{"compound": "monoclinic hafnia", "system": "tantalum atom occupying a hafnium lattice site, direction-averaged, defect charge +1, carrier-phonon scattering not included", "method": "HSE06 (partly with r2SCAN force constants) + T-matrix and Boltzmann transport", "remark": "the same calculation in r2SCAN missed its lab check on dopants that give free carriers; the defect's scattering is probably a little low; the change in the bonds probably reaches beyond the atoms calculated; the host's anharmonic force constants fit less well than usual", "lattice thermal conductivity at 300 K (1e17 defects/cm³) [W/(m K)]": 13.1, "lattice thermal conductivity at 300 K (1e18 defects/cm³) [W/(m K)]": 13.1, "lattice thermal conductivity at 300 K (1e19 defects/cm³) [W/(m K)]": 13.0, "lattice thermal conductivity at 300 K (1e20 defects/cm³) [W/(m K)]": 12.8, "lattice thermal conductivity at 300 K (1e21 defects/cm³) [W/(m K)]": 11.1}
{"compound": "4H-silicon carbide", "system": "gallium atom occupying a carbon lattice site, 4H, C(h) site, charge state +1, 2 unpaired electrons, free-carrier scattering neglected, defect concentration 1×10²⁰ cm⁻³, directionally averaged", "method": "r2SCAN + T-matrix and Boltzmann transport", "remark": "this method missed its lab check on dopants that give free carriers; the defect's scattering is probably a little low; leaves out scattering by the defect's spin or reorientation", "lattice thermal conductivity at 300 K (free paths limited by boundaries to 20 nm) [W/(m K)]": 21.7, "lattice thermal conductivity at 300 K (free paths limited by boundaries to 100 nm) [W/(m K)]": 40.3, "lattice thermal conductivity at 300 K (free paths limited by boundaries to 1000 nm) [W/(m K)]": 62.6}
{"compound": "aluminum nitride", "system": "tungsten atom occupying an aluminum lattice site, charge state +1, 2 unpaired electrons, free-carrier scattering neglected, defect concentration 1 × 10²⁰ cm⁻³", "method": "HSE06 (partly with r2SCAN force constants) + T-matrix and Boltzmann transport", "remark": "the same calculation in r2SCAN missed its lab check on dopants that give free carriers; the defect's scattering is probably a little low; leaves out scattering by the defect's spin or reorientation", "lattice thermal conductivity at 300 K (perpendicular to c) [W/(m K)]": 105, "lattice thermal conductivity at 300 K (along c) [W/(m K)]": 110}
{"compound": "gallium nitride", "system": "copper interstitial, direction-averaged, defect charge +1, carrier-phonon scattering not included", "method": "HSE06 (partly with r2SCAN force constants) + T-matrix and Boltzmann transport", "remark": "the same calculation in r2SCAN missed its lab check on dopants that give free carriers; the defect's scattering is probably a little low", "lattice thermal conductivity at 300 K (1e17 defects/cm³) [W/(m K)]": 238, "lattice thermal conductivity at 300 K (1e18 defects/cm³) [W/(m K)]": 233, "lattice thermal conductivity at 300 K (1e19 defects/cm³) [W/(m K)]": 200, "lattice thermal conductivity at 300 K (1e20 defects/cm³) [W/(m K)]": 112, "lattice thermal conductivity at 300 K (1e21 defects/cm³) [W/(m K)]": 44.7}
{"compound": "gallium phosphide", "system": "fluorine atom occupying a phosphorus lattice site, charge state +2, off-center F, free-carrier scattering neglected, defect concentration 1×10²⁰ cm⁻³", "method": "HSE06 (partly with r2SCAN force constants) + T-matrix and Boltzmann transport", "remark": "the same calculation in r2SCAN missed its lab check on dopants that give free carriers; the defect's scattering is probably a little low", "lattice thermal conductivity at 300 K (with only the defect's force-constant change) [W/(m K)]": 30.6}
{"compound": "corundum (aluminum oxide)", "system": "tungsten atom occupying an aluminum lattice site, neutral defect with 3 unpaired electrons, directionally averaged", "method": "HSE06 (partly with r2SCAN force constants) + T-matrix and Boltzmann transport", "remark": "the same calculation in r2SCAN missed its lab check; leaves out scattering by the defect's spin or reorientation; may not be converged in the phonon mesh", "lattice thermal conductivity at 300 K (1e17 defects/cm³) [W/(m K)]": 37.3, "lattice thermal conductivity at 300 K (1e18 defects/cm³) [W/(m K)]": 37.0, "lattice thermal conductivity at 300 K (1e19 defects/cm³) [W/(m K)]": 34.4, "lattice thermal conductivity at 300 K (1e20 defects/cm³) [W/(m K)]": 24.7, "lattice thermal conductivity at 300 K (1e21 defects/cm³) [W/(m K)]": 10.7}
{"compound": "zinc-blende InAs", "space_group": "F-43m", "system": "B on In's site, neutral, 1e20 defects/cm³", "method": "r2SCAN + T-matrix and Boltzmann transport", "remark": "this method missed its lab check; the host's gap nearly or wholly closes in this functional", "lattice thermal conductivity at 300 K (free paths limited by boundaries to 20 nm) [W/(m K)]": 2.60, "lattice thermal conductivity at 300 K (free paths limited by boundaries to 100 nm) [W/(m K)]": 5.11, "lattice thermal conductivity at 300 K (free paths limited by boundaries to 1000 nm) [W/(m K)]": 9.79}
{"compound": "β-Si3N4", "space_group": "P63/m", "system": "B on N's site, 2c (on the threefold axis) N site, neutral, B relaxed off the site, 1e20 defects/cm³", "method": "PBEsol (partly with r2SCAN force constants) + T-matrix and Boltzmann transport", "remark": "the same calculation in r2SCAN missed its lab check; this method makes the pure crystal's conductivity far too high", "lattice thermal conductivity at 300 K (perpendicular to c) [W/(m K)]": 79.9, "lattice thermal conductivity at 300 K (along c) [W/(m K)]": 162}